Simulation summary

Calculations on gaseous Et2S (name: diethyl sulfide) with G0W0@ωB97X-D3(BJ)//ωB97X-D3(BJ) yield a binding energy of occupied level 7 (counted from the highest, with levels of like energy grouped) of 13.9 eV, a binding energy of occupied level 8 (counted from the highest, with levels of like energy grouped) of 14.7 eV, a binding energy of occupied level 9 (counted from the highest, with levels of like energy grouped) of 15.8 eV, a binding energy of occupied level 10 (counted from the highest, with levels of like energy grouped) of 16.2 eV and a binding energy of occupied level 11 (counted from the highest, with levels of like energy grouped) of 18.7 eV.
Calculations on gaseous Mo(NtBu)2(OH) (name: bis(tert-butylimido)(hydroxo)molybdenum) with G0W0@ωB97X-D3(BJ)//ωB97X-D3(BJ) (remark: not checked against measurements) yield a binding energy of occupied level 7 (counted from the highest, with levels of like energy grouped) of 11.8 eV, a binding energy of occupied level 8 (counted from the highest, with levels of like energy grouped) of 11.9 eV, a binding energy of occupied level 9 (counted from the highest, with levels of like energy grouped) of 12.0 eV, a binding energy of occupied level 10 (counted from the highest, with levels of like energy grouped) of 12.2 eV, a binding energy of occupied level 11 (counted from the highest, with levels of like energy grouped) of 12.2 eV and a binding energy of occupied level 12 (counted from the highest, with levels of like energy grouped) of 12.3 eV.
Calculations on gaseous Zr(NMe2)2(OH)2 (name: bis(dimethylamido)dihydroxozirconium) with G0W0@ωB97X-D3(BJ)//ωB97X-D3(BJ) (remark: not checked against measurements) yield a binding energy of occupied level 7 (counted from the highest, with levels of like energy grouped) of 11.8 eV, a binding energy of occupied level 8 (counted from the highest, with levels of like energy grouped) of 12.9 eV, a binding energy of occupied level 9 (counted from the highest, with levels of like energy grouped) of 13.7 eV, a binding energy of occupied level 10 (counted from the highest, with levels of like energy grouped) of 14.9 eV, a binding energy of occupied level 11 (counted from the highest, with levels of like energy grouped) of 15.3 eV and a binding energy of occupied level 12 (counted from the highest, with levels of like energy grouped) of 15.5 eV.
Calculations on gaseous AlMe2(OH2) (name: aquadimethylaluminium) with G0W0@ωB97X-D3(BJ)//ωB97X-D3(BJ) (remark: not checked against measurements) yield a binding energy of occupied level 7 (counted from the highest, with levels of like energy grouped) of 13.5 eV, a binding energy of occupied level 8 (counted from the highest, with levels of like energy grouped) of 15.1 eV, a binding energy of occupied level 9 (counted from the highest, with levels of like energy grouped) of 17.5 eV, a binding energy of occupied level 10 (counted from the highest, with levels of like energy grouped) of 20.9 eV, a binding energy of occupied level 11 (counted from the highest, with levels of like energy grouped) of 21.4 eV and a binding energy of occupied level 12 (counted from the highest, with levels of like energy grouped) of 34.5 eV.
Calculations on gaseous Co(CO)(NO)(PMe3) (name: carbonyl(nitrosyl)(trimethylphosphine)cobalt) with G0W0@ωB97X-D3(BJ)//ωB97X-D3(BJ) (remark: not checked against measurements; spin-contaminated) yield a binding energy of occupied level 7 (counted from the highest, with levels of like energy grouped) of 8.3 eV, a binding energy of occupied level 8 (counted from the highest, with levels of like energy grouped) of 8.4 eV, a binding energy of occupied level 9 (counted from the highest, with levels of like energy grouped) of 8.7 eV, a binding energy of occupied level 10 (counted from the highest, with levels of like energy grouped) of 9.3 eV, a binding energy of occupied level 11 (counted from the highest, with levels of like energy grouped) of 10.4 eV and a binding energy of occupied level 12 (counted from the highest, with levels of like energy grouped) of 10.9 eV.
With G0W0@ωB97X-D3(BJ)//ωB97X-D3(BJ), we obtain for gaseous Ti(SiH3)Cl3 (name: trichloro(silyl)titanium) (remark: not checked against measurements) a binding energy of occupied level 7 (counted from the highest, with levels of like energy grouped) of 13.9 eV, a binding energy of occupied level 8 (counted from the highest, with levels of like energy grouped) of 18.1 eV and a binding energy of occupied level 9 (counted from the highest, with levels of like energy grouped) of 24.8 eV.